First-principles data

Q: What does HSE06 + spin-orbit coupling give for the GaAsSb (Sb fraction 0.0625)/Ge interface, coherently strained to (110)-oriented GaAs (remark: this method failed a lab check: barrier for electrons)?
A: The conduction band offset E_c(Ge) − E_c(GaAs0.9375Sb0.0625) is 0.0279 eV.

Task: estimate the r2SCAN+rVV10 with HSE06 band edges result for In(101)/monolayer HfSe2 (remark: this method failed a lab check: a barrier's change between two contacts, against spectra).
Answer: n-type Schottky barrier 0.182 eV and p-type Schottky barrier 0.954 eV

Task: estimate the r2SCAN+rVV10 with HSE06 band edges result for Fdd2 Y3Ge5(010) on P-3m1 CaCd2P2(0001) (remark: this method failed a lab check: a barrier's change between two metals on one substrate).
Answer: n-type Schottky barrier 0.774 eV and p-type Schottky barrier 0.845 eV

Task: estimate the r2SCAN result for CuSc2Se4 (Fd-3m).
Answer: crystallographic density D_x 4.84 g cm⁻³, decomposition energy ΔE_d (compound minus competing phases) 51 meV/atom, atomization energy per atom 4.57 eV atom⁻¹ and N(E_F) 0.38 per eV per atom